Simulation summary

Task: estimate the PET-MAD (a learned potential, grain ang: 18, relaxed ang: 13) result for a (10-15) grain boundary in Ru with S for its roomy atom.
Answer: per-defect segregation energy -0.53 eV, E_GB 1.39 J m⁻² and excess volume ΔV/A 0.649 Å

Task: estimate the hybrid DFT (HSE06) result for Ge hopping along Si⁴⁺-O-Si⁴⁺ in amorphous SiO2 with an oxygen vacancy (across 25: Si-O-Si 132°).
Answer: E_form vs. the atom in crystalline Si 3.67 eV

Q: What does r²SCAN (VASP, relaxed, k points: 4) give for P for Si in plane 3 (site 3, with 4 Si as neighbours) at a contact of amorphous Co0.50Si0.50 on Si, sample 2?
A: The segregation energy with respect to a bulk site is -0.66 eV, the electron barrier height shift is -0.560 eV and the volume increase due to the dopant is -1.39 Å^3.

Task: estimate the a tunnelling model on HSE06 + SOC result for B for Ge in plane 1 (site 6, with 1 Ti, 1 Ge and 2 Si as neighbours) at a contact of amorphous Ti0.50(Si,Ge)0.50 on Si0.5Ge0.5, wide sample 6.
Answer: log10 of the specific contact resistivity in Ω·cm² -9.02

Q: What does MP2 (Psi4, basis: jun-cc-pV(Q+d)Z) give for the insertion of GeHF into the H3Si–NH2 bond?
A: The net energy change from reactants to products is -86.45 kJ mol⁻¹.

Task: estimate the kinetic Monte Carlo on the mean of r²SCAN and BEEF-vdW result for O-covered Mo(110) prepared by dosing 29.4 L of O2 at 400 K.
Answer: atomic oxygen coverage Θ 0.78 ML

Task: estimate the r²SCAN (our DFT code, on a learned potential's structure, mesh ang: 48) result for a (21-30) grain boundary in ruthenium doped interstitially with oxygen at position 1.
Answer: per-defect segregation energy -2.17 eV

Q: What does HSE06 (CP2K, on a learned potential's structure, mesh: 2) give for a single Pb migration step along the Si⁰–Ge–O linkage (substitutional Ge at the Si³⁺ position) at the interface of SiO2 with (001) silicon, under an applied strain of +2.5% (structural model A, entry 1, 2.39 Å Si–Si bond, 118° Si–O–Si angle)?
A: The energy difference for the hop (final minus initial) is -1.08 eV.

Q: What does HSE06 + SOC give for the B dopant occupying Si site 1 in plane 1 of an amorphous Ti0.50Si0.50 contact to Si (1 Ti and 4 Si nearest neighbors, sample 4)?
A: The segregation energy with respect to a bulk site is -0.81 eV and the electron barrier height shift is 0.08 eV.

Task: estimate the DFT (r2SCAN) result for the carbon interstitial at site 2, 1-fold coordinated by titanium, in an amorphous Ti0.33(Si,Ge)0.67 contact layer on Si0.5Ge0.5 (sample 4).
Answer: volume increase due to the dopant -1.23 Å^3, energy left over after taking out the dopant atom 0.00086 eV and unrecovered volume change after removing the dopant (magnitude) 0.088 Å^3

Task: estimate the HSE06 (VASP, on relaxed structures, arrangements: 3, mesh: 1, repeats: 2x1x1) result for B hopping along Si³⁺-NH(for O)-Si⁴⁺ at a Si(110)/SiO2 interface, model E (across 2: Si-O-Si 121°) with charge +1.
Answer: energy difference for the hop (final minus initial) -0.200 eV

Q: What does DFT (r2SCAN) give for a Σ13(320) grain boundary in Cu with C at interstitial site 2 and S at the roomy substitutional site?
A: The excess volume ΔV/A is 1.13 Å and the specific grain boundary resistance is 0.955 fΩ m².

Q: What does RPA (GPAW) give for O on the Os(0001)-supported Mo monolayer with an interlayer of Rh?
A: The adsorption energy E_ads of the O added between 1/2 and 1 ML is -3.84 eV.

Q: What does the mean of r²SCAN and BEEF-vdW give for O2 on Re(0001), with oxygen at 1/4 ML (remark: may be unconverged)?
A: The electron work function prior to the arrival of O2 is 5.23 eV.

Q: What does r²SCAN (CP2K, on a learned potential's structure, transmission mesh ang: 130) give for the O-doped Mo Σ7(123) grain boundary (interstitial site 1)?
A: The specific grain boundary resistance is 1.108 fΩ m².

Q: What does r²SCAN (our DFT code, on a learned potential's structure, transmission mesh ang: 130) give for a Σ5(310) grain boundary in Cu?
A: The specific grain boundary resistance is 0.151 fΩ m².